Compound; Space group; Case; Theory; Remark; Result
V2N; P-31m; F trapped at a vacancy of V, F next to 3 V and 1 N, including the vacancy's formation, F taken from F2 gas, removed V referred to the pure element; r2SCAN meta-GGA; not checked against measurements; "solution energy (without zero-point energy) 0.10 eV; solution energy (with zero-point energy) 0.13 eV"
cubic Mo3Al; Pm-3n, no. 223; yttrium on the molybdenum site (YMo); RPBE on r2SCAN geometries; not checked against measurements; solution energy (against bulk Y and bulk Mo) 2.04 eV
cubic RuTi; Pm-3m, no. 221; sodium on the ruthenium site (NaRu); optB86b-vdW on r2SCAN geometries; not checked against measurements; solution energy (against bulk Na and bulk Ru) 4.02 eV
V2AlC; P63/mmc; interstitial B, most stable site, B next to 3 Al and 3 V, B taken from B2H6 with release of H2; PBEsol on rescaled r2SCAN geometries; not checked against measurements; "solution energy (without zero-point energy) 1.86 eV; solution energy (with zero-point energy from r2SCAN) 1.52 eV"
cubic Al; Fm-3m, no. 225; one sulfur atom captured by a single vacancy, S neighboring 9 Al, incl. vacancy formation, μ_S from S2(g); r2SCAN meta-GGA; not checked against measurements; "solution energy (without zero-point energy) 0.20 eV; solution energy (with zero-point energy) 0.21 eV"
Ta2N; P-31m; Sc on Ta's site; RPBE on r2SCAN geometries; not checked against measurements; solution energy (against bulk Sc and bulk Ta) -0.77 eV
IrSi; Pnma; Ga on Ir's site; optB86b-vdW on r2SCAN geometries; not checked against measurements; solution energy (against bulk Ga and bulk Ir) 1.02 eV
orthorhombic Ni2Si; Pnma, no. 62; osmium on the nickel site (OsNi), lowest of the nonequivalent sites, elemental-reference or zero-vacancy-energy bounds for the rich limits, equilibrium with other compounds disregarded; optB86b-vdW on r2SCAN geometries; not checked against measurements; "solution energy (Ni-rich, Os from bulk Os) 0.75 eV; solution energy (Si-rich, Os from bulk Os) -0.05 eV"
cubic Rh; Fm-3m, no. 225; beryllium substitutional (BeRh); optB86b-vdW on r2SCAN geometries; not checked against measurements; solution energy (against bulk Be) -0.31 eV
an extra Mo atom in borophosphosilicate glass with three B and two P to 14 Si; -; charge +3, Fermi level at mid-gap, mean over cells' lowest sites; DD-PBE0 on r2SCAN geometries; "not checked against measurements; the glass is a bond-switching model"; solution energy (against a free Mo atom) -0.39 eV
RuO2; P42/mnm; C trapped at a vacancy of O, C next to 3 Ru, including the vacancy's formation, C taken from CH4 with release of H2, removed O referred to the pure element; r2SCAN meta-GGA; "not checked against measurements; run without spin, though r2SCAN would give the crystal moments"; "solution energy (without zero-point energy) 5.27 eV; solution energy (with zero-point energy) 4.71 eV"
MoP; P-6m2; interstitial N, most stable site, N next to 1 P and 3 Mo, host P displaced off the lattice sites, N taken from N2 gas; r2SCAN meta-GGA; not checked against measurements; "solution energy (without zero-point energy) 2.49 eV; solution energy (with zero-point energy) 2.54 eV"